amorphous SiO2 with 4.1 OH per nm², tetrakis(dimethylamido)hafnium adsorbed on a full inhibitor layer of butylphosphonic acid (bound by BuPO3H2 + OH* → PC4H10O3* + H2O; 3.4 per nm²), 1.45 nm² cell / transition-state theory on optB88-vdW//r2SCAN+rVV10 (remark: not checked against measurements; one patch of a glass that a learned potential made; the slab has a lower form; with estimated vibrations) / log10 of the molecular desorption rate constant in s⁻¹ at 150 °C: 8.5 / log10 of the molecular desorption rate constant in s⁻¹ at 250 °C: 10.6 / log10 of the molecular desorption rate constant in s⁻¹ at 350 °C: 11.9